HISS predicts that a vacancy of N in wurtzite GaN (P63mc) (net spin 0 μB at charge +3 and 1 μB at charge +2) (remark: one charge is never the lowest (negative U); such values missed their lab check) has a vertical emission energy if radiative (electron capture at charge +3) of 2.13 eV, a vertical photoionization energy (electron release from charge +2) of 4.05 eV and a vertical photoionization energy (hole release from charge +3) of 1.93 eV.